Calculated properties

Calculations on the reaction Rh(acac)(CO)* → Rh(CO)* + acac* on Si-terminated MnP-type RhSi(011) (axes b < a < c) (acac: acetylacetonate) with rev-vdW-DF2 (remark: this method puts whole depositions too far uphill) yield a reaction energy (each species adsorbed separately) of -0.09 eV.
With r²SCAN+rVV10, we obtain for the reaction Si3H8(g) → Si3H7* + H* (dissociative adsorption) at neighbouring atoms of two dimers in one row (bare Si and bare Si) on clean Si(001)-2×1 (2.36 nm² cell) (remark: not checked against measurements; other bonds change too) a reaction energy (from the separated reactants to the product) of -3.84 eV.
Calculations on the elementary step HI* + Cl* ⟶ HCl* + I* on Cl-precovered Mo(110) at 8.9 Cl per nm² (1.12 nm² surface supercell) with optB88-vdW//rev-vdW-DF2 (remark: not checked against measurements; the layer rearranges into a higher form than its reference, and a lower one may exist) yield a reaction energy (each species adsorbed separately) of -0.07 eV.
With r²SCAN+rVV10//rev-vdW-DF2, we obtain for MoO₂Cl* dissociation to MoO₂* and Cl* on the Mo/N termination of β-Mo₂N(001) (remark: this method puts whole depositions too far uphill) a reaction energy (each species adsorbed separately) of -0.39 eV.